According to hybrid DFT (HSE06), substitutional Zr on the Al site adjacent to substitutional Hf on the Al site in 2H-AlN (charge 0, spin 1, about Cs symmetry, nucleus: Hf with 5 N at 2.05 to 2.88 Å, part of the defect, 2.84 Å from the atom with the most spin) (remark: hardly checked against measurements for such a metal; the ground state is unsure; the orbital term is left out, and may be large; the isotropic part lacks core polarization) has an isotropic ¹⁷⁷Hf hyperfine coupling a of 15.4 MHz and an axial ¹⁷⁷Hf hyperfine coupling b (A∥ = a + 2b) of -5.67 MHz.
At the hybrid DFT (HSE06) level, Si on C's site near the interface of nitrided SiO2 on the polar faces of 4H-SiC (3.8 Å into the 4H-SiC from interface 1, the Si face, (0001), of 4H-SiC against nitrided SiO2, at a site bonded to 4 Si) (remark: one site in one model; this method missed its lab check) shows an isotropic Si-29 hyperfine coupling of the atom with the most spin (charge state +1) of -3.3 MHz.
At the DFT-PBEsol level, Al-site Mo at the coincidence interface of RuAl(110) on O-terminated α-quartz SiO2(0001) (Γ = 1/1.26 atoms/nm², 10:6 interface supercell, twisted by 0°, SiO2 lattice strained 1.1% and -1%) (remark: the same calculation in r2SCAN missed its lab check; an idealized interface, with no sites tried inside the SiO2; the partner has distorted; the interface was relaxed in a higher electronic state; the conductor would break within itself first; the fracture surfaces are metastable; the bare oxygen-rich face may have a lower form) shows a Rice-Wang change in the work of separation per solute atom (negative if embrittling) (solute on the RuAl fracture surface) of 0.04 eV.
According to HISS, substitutional N on an O site near the amorphous HfO2/amorphous In3GaZn2O8 interface (0.5 Å into the amorphous In3GaZn2O8 from interface 1, at a site bonded to 1 Ga + 1 Hf + 1 Zn, Fermi level at the VBM of amorphous In3GaZn2O8, against N2 molecules and O2 molecules) (remark: one site in one model; not checked against measurements) has a formation energy (charge +1) of 3.34 eV and a formation energy (charge 0) of 5.04 eV.
At the binary-encounter-Bethe (BEB) theory on G0W0 levels//ωB97X-D3(BJ) level, gaseous TiCl(OMe) (name: chloro(methoxo)titanium) (remark: not checked against measurements) shows a total electron-impact ionization cross section at 8 eV of 0.0487 Å², a total electron-impact ionization cross section at 10 eV of 0.276 Å², a total electron-impact ionization cross section at 12 eV of 0.794 Å², a total electron-impact ionization cross section at 15 eV of 2.46 Å², a total electron-impact ionization cross section at 20 eV of 5.19 Å² and a total electron-impact ionization cross section at 30 eV of 8.86 Å².
At the r2SCAN-D4/SMD//B3LYP-D4 level, the aqueous cleavage of the Si-Si bond of SiF3-SiH2OH (a cluster model of silicon) by water (3 further explicit waters, in pure water, associative path) (remark: this method missed its lab check) shows a Gibbs energy barrier at 25 °C (largest rise from the reactants or any minimum reached first) of 90.3 kJ/mol and a log10 of the Eyring rate per bond in s⁻¹ (25 °C, in pure water) of -3.0.
According to optB88-vdW//rev-vdW-DF2, the reaction TiBr4* → TiBr3* + Br* on Al-terminated γ-TiAl(110) precovered with 8.8 CH3 per nm² (1.37 nm² cell) (remark: the same calculation in rev-vdW-DF2 missed its lab check on clean surfaces' barriers; the surface itself rearranges; counts from the reactant's rearranged layer; the top may be too high, as its layer is in a higher form than the reactant's; the search may have missed a lower arrangement of the layer; may include a further rebuilding of the surface; the layer is metastable; only an estimate, as no saddle converged) has an energy of the transition state relative to the gas-phase reactant of 0.16 eV.
At the DFT (r2SCAN) level, the Li interstitial adjacent to substitutional C on the O site in quartz (SiO2) (space group P3_221, trigonal) (total magnetic moment 2 μB for q = +1 and 1 μB for q = 0, metastable configuration at q = +1) (remark: the pair isn't bound at some charges; from an extrapolated curve; such barriers missed their lab check, and real ones can be far lower) shows a classical capture barrier from the configuration-coordinate curves (hole capture at charge 0) of 0.00 eV and a Marcus capture barrier (hole capture at charge 0) of 0.02 eV.